Calculated properties

| Formula | Symmetry | System | Method | Density of states within about 0.2 eV of the Fermi energy [states/eV per atom] |
|---|---|---|---|---|
| Ba$_2$Al$_3$Si | P-6m2, no. 187 | lattice parameters set to Ba$_2$Ga$_3$Si values | r2SCAN+SOC | 0.623 |